1. Co-Ni compound Co<sub>3</sub>Ni<sub>2</sub> in No. 123, biaxially strained by +0.75% in the (110) plane: HSE03 calculated band gap 0.0 eV